compound	symmetry	system	functional	remark	result
monoclinic AuAl	No. 11	Al excess of 0.2 at.%, monoclinic cell setting with β = 92°	PBEsol + dilute-defect thermodynamics	the same calculation in r2SCAN missed its lab check on diffusion in compounds	effective activation energy at 300 °C of diffusion by the Al vacancy, formation plus migration (across (001)) 2.35 eV; effective activation energy at 300 °C of diffusion by the Au interstitial, formation plus migration (across (001)) 3.16 eV
CuAl	C2/m	0.2 at.% excess Cu, cell with β = 125°	RPBE + dilute-defect thermodynamics	the same calculation in r2SCAN missed its lab check on diffusion in compounds	effective activation energy at 300 °C of diffusion by the Al vacancy, formation plus migration (along b) 1.29 eV; effective activation energy at 300 °C of diffusion by the Cu vacancy, formation plus migration (along b) 1.65 eV; effective activation energy at 300 °C of diffusion by the Al interstitial, formation plus migration (along b) 1.71 eV; effective activation energy at 300 °C of diffusion by the Cu interstitial, formation plus migration (along b) 1.43 eV
hexagonal Zr4Al3	No. 191	0.2 at.% Al-rich	RPBE + dilute-defect thermodynamics	the same calculation in r2SCAN missed its lab check on diffusion in compounds; a lower path may exist	effective activation energy at 300 °C of diffusion by the Al vacancy, formation plus migration (along c) 8.90 eV; effective activation energy at 300 °C of diffusion by the Zr antisite-vacancy pair, formation plus migration (along c) 10.24 eV; effective activation energy at 300 °C of diffusion by the divacancy, formation plus migration (along c) 6.11 eV; effective activation energy at 300 °C of diffusion by the Al interstitial, formation plus migration (along c) 4.15 eV; effective activation energy at 300 °C of diffusion by the Zr interstitial, formation plus migration (along c) 5.97 eV
Ni2Al3	P-3m1	0.2 at.% excess Ni	PBEsol + dilute-defect thermodynamics	the same calculation in r2SCAN missed its lab check on diffusion in compounds	effective activation energy at 300 °C of diffusion by the Al vacancy, formation plus migration (along c) 3.54 eV; effective activation energy at 300 °C of diffusion by the Ni vacancy, formation plus migration (along c) 3.86 eV
tetragonal niobium trialuminide (Al3Nb)	No. 139	off-stoichiometric, +0.2 at.% Al, Strukturbericht D0_22	r2SCAN + dilute-defect thermodynamics	this method missed its lab check on diffusion in compounds	effective activation energy at 300 °C of diffusion by the Al vacancy, formation plus migration (along c) 4.03 eV; effective activation energy at 300 °C of diffusion by the Al antisite-vacancy pair, formation plus migration (along c) 6.12 eV; effective activation energy at 300 °C of diffusion by the Al interstitial, formation plus migration (along c) 4.85 eV
orthorhombic Al2Ti	No. 65	0.2 at.% Al excess, a < b	PBEsol + dilute-defect thermodynamics	the same calculation in r2SCAN missed its lab check on diffusion in compounds	effective activation energy at 300 °C of diffusion by the Al vacancy, formation plus migration (along b) 3.69 eV; effective activation energy at 300 °C of diffusion by the Ti vacancy, formation plus migration (along b) 3.04 eV; effective activation energy at 300 °C of diffusion by the Ti antisite-vacancy pair, formation plus migration (along b) 6.00 eV; effective activation energy at 300 °C of diffusion by the Al interstitial, formation plus migration (along b) 5.27 eV
Al3Ni	Pnma	0.2 at.% excess Ni	RPBE + dilute-defect thermodynamics	the same calculation in r2SCAN missed its lab check on diffusion in compounds	effective activation energy at 300 °C of diffusion by the Al vacancy, formation plus migration (along b) 1.62 eV; effective activation energy at 300 °C of diffusion by the Ni vacancy, formation plus migration (along b) 3.76 eV; effective activation energy at 300 °C of diffusion by the Al interstitial, formation plus migration (along b) 2.52 eV; effective activation energy at 300 °C of diffusion by the Ni interstitial, formation plus migration (along b) 1.10 eV
cubic Al3Lu	No. 221	0.2 at.% Lu-rich	RPBE + dilute-defect thermodynamics	the same calculation in r2SCAN missed its lab check on diffusion in compounds	effective activation energy at 300 °C of diffusion by the Al vacancy, formation plus migration 1.40 eV; effective activation energy at 300 °C of diffusion by the Lu antisite-vacancy pair, formation plus migration 1.44 eV; effective activation energy at 300 °C of diffusion by the Al interstitial, formation plus migration 2.22 eV
trigonal Pt2Al3	No. 164	0.2 at.% Al-rich	RPBE + dilute-defect thermodynamics	the same calculation in r2SCAN missed its lab check on diffusion in compounds	effective activation energy at 300 °C of diffusion by the Al vacancy, formation plus migration (in the basal plane) 3.20 eV; effective activation energy at 300 °C of diffusion by the Pt vacancy, formation plus migration (in the basal plane) 2.77 eV; effective activation energy at 300 °C of diffusion by the Pt antisite-vacancy pair, formation plus migration (in the basal plane) 7.05 eV; effective activation energy at 300 °C of diffusion by the Al interstitial, formation plus migration (in the basal plane) 1.65 eV; effective activation energy at 300 °C of diffusion by the Pt interstitial, formation plus migration (in the basal plane) 4.31 eV
hexagonal Al5W	No. 182	0.2 at.% W-rich	PBEsol + dilute-defect thermodynamics	the same calculation in r2SCAN missed its lab check on diffusion in compounds	effective activation energy at 300 °C of diffusion by the Al vacancy, formation plus migration (in the basal plane) 1.74 eV; effective activation energy at 300 °C of diffusion by the Al antisite-vacancy pair, formation plus migration (in the basal plane) 10.48 eV; effective activation energy at 300 °C of diffusion by the Al interstitial, formation plus migration (in the basal plane) 4.98 eV
orthorhombic Cu3Al	No. 59	0.2 at.% Al excess, a < b	PBEsol + dilute-defect thermodynamics	the same calculation in r2SCAN missed its lab check on diffusion in compounds	effective activation energy at 300 °C of diffusion by the Al vacancy, formation plus migration (along c) 6.22 eV; effective activation energy at 300 °C of diffusion by the Cu vacancy, formation plus migration (along c) 1.90 eV; effective activation energy at 300 °C of diffusion by the Cu interstitial, formation plus migration (along c) 3.52 eV
tetragonal Os2Al3	No. 139	0.2 at.% Al-rich	r2SCAN + dilute-defect thermodynamics	this method missed its lab check on diffusion in compounds; uses lower magnetic states in which it wasn't relaxed	effective activation energy at 300 °C of diffusion by the Al vacancy, formation plus migration (in the basal plane) 4.06 eV; effective activation energy at 300 °C of diffusion by the Al antisite-vacancy pair, formation plus migration (in the basal plane) 3.02 eV; effective activation energy at 300 °C of diffusion by the Os antisite-vacancy pair, formation plus migration (in the basal plane) 6.78 eV; effective activation energy at 300 °C of diffusion by the Al interstitial, formation plus migration (in the basal plane) 4.73 eV
trigonal Pd2Al3	No. 164	0.2 at.% Pd-rich	RPBE + dilute-defect thermodynamics	the same calculation in r2SCAN missed its lab check on diffusion in compounds	effective activation energy at 300 °C of diffusion by the Al vacancy, formation plus migration (along c) 2.39 eV; effective activation energy at 300 °C of diffusion by the Al interstitial, formation plus migration (along c) 1.28 eV
Al2Lu	Fd-3m	0.2 at.% excess Al	RPBE + dilute-defect thermodynamics	the same calculation in r2SCAN missed its lab check on diffusion in compounds	effective activation energy at 300 °C of diffusion by the Al vacancy, formation plus migration 2.64 eV; effective activation energy at 300 °C of diffusion by the Lu vacancy, formation plus migration 1.52 eV; effective activation energy at 300 °C of diffusion by the Al antisite-vacancy pair, formation plus migration 2.00 eV; effective activation energy at 300 °C of diffusion by the Lu antisite-vacancy pair, formation plus migration 5.60 eV; effective activation energy at 300 °C of diffusion by the divacancy, formation plus migration 3.16 eV; effective activation energy at 300 °C of diffusion by the Al interstitial, formation plus migration 3.39 eV
Al3V	I4/mmm	0.2 at.% excess Al, D022 structure	RPBE + dilute-defect thermodynamics	the same calculation in r2SCAN missed its lab check on diffusion in compounds	effective activation energy at 300 °C of diffusion by the Al vacancy, formation plus migration (along c) 3.10 eV
tetragonal Ru2Al3	No. 139	0.2 at.% Ru-rich	RPBE + dilute-defect thermodynamics	the same calculation in r2SCAN missed its lab check on diffusion in compounds; a lower path may exist; uses lower magnetic states in which it wasn't relaxed	effective activation energy at 300 °C of diffusion by the Al vacancy, formation plus migration (along c) 3.12 eV; effective activation energy at 300 °C of diffusion by the Ru vacancy, formation plus migration (along c) 8.97 eV; effective activation energy at 300 °C of diffusion by the Ru antisite-vacancy pair, formation plus migration (along c) 3.12 eV; effective activation energy at 300 °C of diffusion by the divacancy, formation plus migration (along c) 5.75 eV; effective activation energy at 300 °C of diffusion by the Al interstitial, formation plus migration (along c) 7.29 eV; effective activation energy at 300 °C of diffusion by the Ru interstitial, formation plus migration (along c) 4.95 eV
orthorhombic Ni5Al3	No. 65	0.2 at.% Al excess, a < b	PBEsol + dilute-defect thermodynamics	the same calculation in r2SCAN missed its lab check on diffusion in compounds	effective activation energy at 300 °C of diffusion by the Al vacancy, formation plus migration (along b) 3.93 eV; effective activation energy at 300 °C of diffusion by the Ni vacancy, formation plus migration (along b) 2.24 eV; effective activation energy at 300 °C of diffusion by the Ni interstitial, formation plus migration (along b) 4.31 eV
cubic Al2Ca	No. 227	0.2 at.% Ca-rich	r2SCAN + dilute-defect thermodynamics	this method missed its lab check on diffusion in compounds	effective activation energy at 300 °C of diffusion by the Al vacancy, formation plus migration 1.54 eV; effective activation energy at 300 °C of diffusion by the Ca vacancy, formation plus migration 3.48 eV; effective activation energy at 300 °C of diffusion by the Al antisite-vacancy pair, formation plus migration 7.19 eV; effective activation energy at 300 °C of diffusion by the Ca antisite-vacancy pair, formation plus migration 1.50 eV; effective activation energy at 300 °C of diffusion by the divacancy, formation plus migration 4.06 eV; effective activation energy at 300 °C of diffusion by the Al interstitial, formation plus migration 3.85 eV
tetragonal Al4Ca	No. 139	0.2 at.% Ca-rich	r2SCAN + dilute-defect thermodynamics	this method missed its lab check on diffusion in compounds	effective activation energy at 300 °C of diffusion by the Al vacancy, formation plus migration (in the basal plane) 0.46 eV; effective activation energy at 300 °C of diffusion by the Ca antisite-vacancy pair, formation plus migration (in the basal plane) 1.48 eV; effective activation energy at 300 °C of diffusion by the Al interstitial, formation plus migration (in the basal plane) 2.79 eV
orthorhombic HfAl	No. 63	0.2 at.% Al-rich	r2SCAN + dilute-defect thermodynamics	this method missed its lab check on diffusion in compounds; a lower path may exist	effective activation energy at 300 °C of diffusion by the Al vacancy, formation plus migration (along b) 8.41 eV; effective activation energy at 300 °C of diffusion by the Hf vacancy, formation plus migration (along b) 4.61 eV; effective activation energy at 300 °C of diffusion by the Al antisite-vacancy pair, formation plus migration (along b) 4.27 eV; effective activation energy at 300 °C of diffusion by the Hf antisite-vacancy pair, formation plus migration (along b) 7.83 eV; effective activation energy at 300 °C of diffusion by the divacancy, formation plus migration (along b) 7.03 eV; effective activation energy at 300 °C of diffusion by the Hf interstitial, formation plus migration (along b) 6.65 eV
ScAl	Pm-3m	0.2 at.% excess Al	PBEsol + dilute-defect thermodynamics	the same calculation in r2SCAN missed its lab check on diffusion in compounds	effective activation energy at 300 °C of diffusion by the Al vacancy, formation plus migration 3.58 eV; effective activation energy at 300 °C of diffusion by the Sc vacancy, formation plus migration 1.87 eV; effective activation energy at 300 °C of diffusion by the Al antisite-vacancy pair, formation plus migration 1.69 eV; effective activation energy at 300 °C of diffusion by the Sc antisite-vacancy pair, formation plus migration 5.24 eV; effective activation energy at 300 °C of diffusion by the divacancy, formation plus migration 3.08 eV; effective activation energy at 300 °C of diffusion by the Al interstitial, formation plus migration 3.67 eV
hexagonal Al3Y	No. 194	0.2 at.% Al-rich	RPBE + dilute-defect thermodynamics	the same calculation in r2SCAN missed its lab check on diffusion in compounds	effective activation energy at 300 °C of diffusion by the Al vacancy, formation plus migration (in the basal plane) 3.60 eV; effective activation energy at 300 °C of diffusion by the Al antisite-vacancy pair, formation plus migration (in the basal plane) 3.31 eV; effective activation energy at 300 °C of diffusion by the Y antisite-vacancy pair, formation plus migration (in the basal plane) 7.13 eV; effective activation energy at 300 °C of diffusion by the Al interstitial, formation plus migration (in the basal plane) 2.79 eV
Al8Mo3	C2/m	0.2 at.% excess Al, cell with β = 101°	PBEsol + dilute-defect thermodynamics	the same calculation in r2SCAN missed its lab check on diffusion in compounds	effective activation energy at 300 °C of diffusion by the Al vacancy, formation plus migration (along a) 3.64 eV; effective activation energy at 300 °C of diffusion by the Al interstitial, formation plus migration (along a) 4.57 eV
cubic purple plague (AuAl2)	No. 225	0.2 at.% Au-rich	r2SCAN + dilute-defect thermodynamics	this method missed its lab check on diffusion in compounds	effective activation energy at 300 °C of diffusion by the Al vacancy, formation plus migration 2.19 eV; effective activation energy at 300 °C of diffusion by the Au vacancy, formation plus migration 5.05 eV; effective activation energy at 300 °C of diffusion by the Al antisite-vacancy pair, formation plus migration 7.42 eV; effective activation energy at 300 °C of diffusion by the Au antisite-vacancy pair, formation plus migration 1.97 eV; effective activation energy at 300 °C of diffusion by the Al interstitial, formation plus migration 3.21 eV; effective activation energy at 300 °C of diffusion by the Au interstitial, formation plus migration 1.94 eV